Calculated properties

Calculations on PbSiGe2 [P3m1] with PET-OMAD-S (machine-learned potential) yield a bulk modulus of 53 GPa.